sodium thallium bromide NaTl3Br4 (Cmmm, No. 65) / PBEsol / formation energy: -1.07 eV per atom